Crystal & Symmetry & Case & Method & Remark & Result \\
\hline
HfRuI6 & #162 & +1.5% biaxial strain in the (0001) plane & rVV10 & without LO-TO splitting & highest optical phonon frequency at Γ 186 cm^-1 \\
GeSe2 & I4/mcm & - & r²SCAN & doubtful: differences from other cells or methods may come from unequal k-meshes, smearings or other settings & lowest optical phonon frequency at Γ (imaginary shown as negative) -107.7 cm^-1 \\
RbVI3 & #194 & on the lattice of CsVI3 & PBEsol+DMFT & - & theoretical band gap 2.38 eV \\
CdHgTeSe & Cm & on the lattice of MgHgTeSe & B1WC & - & theoretical lowest direct band-gap energy E_dir 0.628 eV \\
Ga2AlN2Sb & #156 & - & HSE06 & - & enthalpy of formation -0.41 eV atom⁻¹ \\
fluorite-type NiSi2 & - & -1.5% biaxial strain in the (110) plane & GFN1-xTB (tight binding) & - & energy relative to the unstrained structure 1.839 meV atom⁻¹; mean in-plane stress (negative in compression) -1.077 GPa \\
Y2CuGa3 & #8 & - & PBEsol & - & mean atomic volume 18.9 Å^3/atom \\
NiPtAl2 & #123 & +1.6% uniaxial strain along [001] & rVV10 & - & average DOS within approximately ±0.2 eV of the Fermi level 0.459 states/eV per atom; average vF 6.125 10⁵ m/s; energy relative to the unstrained structure 0.882 meV atom⁻¹; uniaxial tensile stress (negative in compression) 1.019 GPa \\
Ca2Pt3Cu & #166 & - & PBEsol & - & average DOS within approximately ±0.2 eV of the Fermi level 0.574 states/eV per atom; VRH shear modulus G 58.37 GPa; aggregate Young's modulus Y (VRH) 152.7 GPa; elastic modulus C11 239.3 GPa; elastic modulus C12 100.9 GPa; elastic modulus C13 76.85 GPa \\
SnSi3 & Imm2 & -0.8% uniaxial strain along [001] & r2SCAN+rVV10 & - & mean atomic volume 23.1 Å^3/atom \\
Y2NiMg & #123 & - & MACE-MPA-0 (machine-learned potential) & - & enthalpy of formation -0.24 eV atom⁻¹ \\
ZrAuAg2 & #139 & - & PBEsol & - & lowest optical phonon frequency at Γ (imaginary shown as negative) 105.3 cm^-1 \\